Calculated properties

## PuCl6 in R-3
r2SCAN+rVV10 results
enthalpy of formation: -1.44 eV per atom

## FeAlTiO<sub>5</sub> in Cmc2<sub>1</sub>
r2SCAN+U shifted to the HSE06 gap results
direct absorption onset at α = 1 μm⁻¹: 3.90 eV
theoretical onset energy in excess of the band gap E<sub>g</sub>: 0.21 eV
direct absorption onset at α = 10 μm⁻¹: 4.28 eV
optical absorption coefficient for vertical transitions at a wavelength of 589 nm: 0.00 per μm
ideal solar cell efficiency for a 0.5 μm thick absorber with direct absorption only: 0.1 %

## LiSr2US5 in Cmc21
r²SCAN results
Bader volume averaged over Li sites: 3.6 Å3
Bader volume averaged over Sr sites: 19.4 Å3
Bader volume averaged over U sites: 18.5 Å3
Bader volume averaged over S sites: 31.9 Å3

## CrHCl<sub>4</sub> in C2/c
HSE results
theoretical band-gap energy: 4.11 eV

## Zr<sub>2</sub>Cu<sub>2</sub>Ga<sub>3</sub> in Cmcm
r²SCAN results
real part of the dielectric function at 633 nm: 0.17
optical dielectric constant (imaginary part, 633 nm): 22

## Sr2InGa2 in C2/m
r²SCAN results
shear modulus G: 26.6 GPa
Young's modulus of elasticity: 65.1 GPa
Poisson coefficient: 0.22
ρ<sub>calc</sub>: 5.04 g/cm3
incompressibility K: 39.2 GPa
universal anisotropy factor A<sub>U</sub>: 0.32

## Bi<sub>3</sub>GaS<sub>6</sub> in Cmc2<sub>1</sub>
r2SCAN shifted to the HSE06 gap with spin–orbit coupling results
long-wavelength refractive index: 3.46
high-frequency dielectric constant ε<sub>∞</sub>: 12.0
index of refraction n for 589 nm light: 4.58
long-wavelength birefringence: 0.089
589 nm birefringence: 0.102
direct absorption onset at α = 1 μm⁻¹: 1.68 eV

## RbCuTe in P-6m2
r2SCAN+rVV10 results
average net Bader charge per Rb atom: 0.76 e
average net Bader charge per Cu atom: 0.06 e
average net Bader charge per Te atom: -0.82 e

## La<sub>2</sub>Ir<sub>4</sub>AuSb<sub>3</sub> in P-4m2
r²SCAN results
D(E<sub>F</sub>): 0.31 per eV per atom

## C10H8I2N2Pd in C2/c
HSE results
theoretical band-gap energy: 2.58 eV

## Hg2MoF5 in C2/m
r2SCAN+U results
Bader volume averaged over Hg sites: 28.9 Å3
Bader volume averaged over Mo sites: 10.9 Å3
Bader volume averaged over F sites: 15.8 Å3

## Cs<sub>2</sub>LiBiBr<sub>6</sub> in Fm-3m
r2SCAN+rVV10 results
Cs 5p PDOS per atom integrated over occupied states: 6.0
barycentre of the filled part of the Cs 5p band referenced to the valence band edge E<sub>v</sub>: -6.75 eV
Bi 6s PDOS per atom integrated over occupied states: 2.0
barycentre of the filled part of the Bi 6s band referenced to the valence band edge E<sub>v</sub>: -9.26 eV
Bi 6p PDOS per atom integrated over occupied states: 2.0
Br 4p PDOS per atom integrated over occupied states: 5.6